DFT results

Fe2NiAl2B2 [Cmmm] by r2SCAN meta-GGA (remark: doubtful: it includes the strain energy of another functional's geometry) -> E_form -0.41 eV/atom